First-principles data

PBEsol gives Pt4SeS3 (I-42m, no. 121) (remark: doubtful: the cell and its end members may not have kept one structure) a formation energy referenced to the P42/mmc phases of PtS and PtSe of 16.50 meV/atom.

PBE0 gives CaRbCsH4 (I4mm, no. 107) (shear strain of +4.5% between the [100] and [001] directions) a calculated bandgap energy of 4.87 eV.